Simulation summary

- ordered ZnTe0.5S0.5 (I-42d): r2SCANh mean atomic volume 24 Å³ per atom
- Zr2Ta2O9 (Amm2), temperature: 300, mass of: Zr, mass: 178.5: Boltzmann equation in the hybrid HSE06, with Zr's mass set to 178.5 average lattice thermal conductivity at room temperature from the Boltzmann transport equation (HSE06, mass of one element changed) 8.59 W/m·K, maximum directional κ_lat at room temperature from the phonon BTE with HSE06 force constants and an artificial mass for one element 12.29 W/m·K, HSE06 Boltzmann-transport lattice thermal conductivity κl along the poorest-conducting direction at room temperature after mass substitution on one element 3.80 W/m·K, HSE06 BTE anisotropy factor of κ_lat (max/min over directions) at room temperature with the mass of one atomic species changed 3.23, HSE06-BTE mean phonon thermal conductivity κph at room temperature with no isotope disorder and the mass of one element substituted 8.64 W/m·K, average phonon linewidth-to-frequency ratio at room temperature from the HSE06 Boltzmann transport equation with the mass of one element altered 2.17 %
- Sr20La7O26 (Fm-3m): DFT (r2SCAN) net magnetic moment μ 0.0 μB per atom
- TiFeGdPbO6 (Pc): DFT (r2SCAN) mean atomic volume 12 Å³ per atom
- ZnSi2PN5 (Cmc21), temperature: 300, grain: 20: DFT (r2SCAN) average LTC at room temperature excluding isotope scattering, from r2SCAN Boltzmann transport calculations 45.96 W/m·K, four-phonon contribution to the total scattering rate of heat-carrying phonons at room temperature (BTE, r2SCAN) 2.7 %, phonon MFP at 50% of cumulative κL at room temperature from the Boltzmann transport equation with r2SCAN 205.1 nm
- cubic yttrium oxyfluoride (F-43m), temperature: 300: Boltzmann equation in r2SCAN mean phonon thermal conductivity at room temperature calculated with the r2SCAN functional 13.8 W/m·K, lattice thermal conductivity along the least conductive direction at room temperature (BTE, r2SCAN) 13.76 W/m·K, max/min LTC anisotropy at room temperature (DFT-r2SCAN + BTE) 1.00, average phonon broadening relative to mode frequency at room temperature from the BTE with the r2SCAN functional 2.40 %, relative coherence contribution to the lattice thermal conductivity at room temperature (BTE, r2SCAN) 3.00 %
- Sc6ZnN4 (I4/mmm): DFT (r2SCAN) heat of formation -1.6 eV per atom
- BaCaMgWN4 (P21/m): DFT (r2SCAN) heat of formation -1.1 eV per atom
- Sn3Te4 (R-3m): rev-vdW-DF2 heat of formation -0.2 eV per atom
- V2CH (P3m1): DFT (r2SCAN) mean atomic volume 9 Å³ per atom
- Lu3CuO6 (P-1), (1-10) surface: r2SCAN+U surface energy per unit area 1.0 J/m²
- V2WO6 (P42/mnm): an independent-particle absorption spectrum (r2SCAN, shifted to HSE06's gap) independent-particle birefringence Δn in the long-wavelength limit 0.074, polarization-dependent absorption edge shift 0.10 eV, long-wavelength refractive index (IPA) 2.78, electronic contribution to the relative permittivity at the independent-particle level 7.74, theoretical maximum solar cell efficiency for a film 50 nm thick 12.9 %, calculated absorption onset relative to the band gap 0.08 eV